DFT results

Within DFT-r2SCAN, Ta3Ti2W3 (No. 71) is found to have a calculated density of 14.66 g/cm^3, a ⟨dNN⟩ of 2.733 Å, an a of 3.233 Å, a b-axis lattice constant of 4.537 Å, a lattice constant c of 18.37 Å and a mean bond length between the Ti site and its 14 nearest neighbours of 2.989 Å.
Li4PbP2 (No. 166) was studied in DFT-r2SCAN, where its calculated density equals 3.691 g/cm^3, its ⟨dNN⟩ equals 2.532 Å, its a equals 4.231 Å, its lattice constant c equals 25.85 Å and its mean bond length between the Pb site and its 2 nearest neighbours equals 2.671 Å.
InLiO (No. 47) (at 2.5 GPa) was studied in DFT-r2SCAN, where its calculated density equals 5.923 g/cm^3, its ⟨dNN⟩ equals 2.130 Å and its mean bond length between the Li site and its 2 nearest neighbours equals 2.084 Å.
Measurements on GaSb (F-43m) find a density of 5.6137 g/cm³ (single crystal, 298 K). GaSb (No. 10) was studied in DFT-PBEsol, where its calculated density equals 6.937 g/cm^3, its ⟨dNN⟩ equals 3.173 Å, its a equals 3.173 Å, its b-axis lattice constant equals 4.494 Å, its lattice constant c equals 3.215 Å and its β (conventional cell) equals 90.30 deg.